Simulation summary

compound; space group; system; theory; remark; result
ScAlO3 perovskite; Pnma; point defect O_i; r²SCAN with HSE06 band edges; further charges may be stable; "number of unpaired electrons in the +1 charge state 1; number of unpaired electrons in the 0 charge state 0.00; number of unpaired electrons in the -2 charge state 0.00"
monoclinic Tl3Cu3Ta2S8; C2; point defect V_S, Wyckoff 4c, x = 0.17, y = 1.0, z = 0.93; r²SCAN+rVV10 with HSE06 band edges; further charges may be stable; FWHM at 300 K of the luminescence from electron capture by a centre of charge +1 0.47 eV
wurtzite GaN; P6_3mc; Ca_Ga-Ca_Ga; hybrid DFT (HSE06); -; "(−1/−2) level relative to the valence band maximum 1.25 eV; (−1/−2) level's depth below the conduction band minimum 1.95 eV"
monoclinic Nb2O2(Se2O5)(SeO3)2; Pc; point defect V_O, at (0.59, 0.1, 0.33), Wyckoff 2a; hybrid DFT (HSE06); further charges may be stable; "(+2/0) level relative to the valence band maximum 1.96 eV; (+2/0) level's depth below the conduction band minimum 1.75 eV"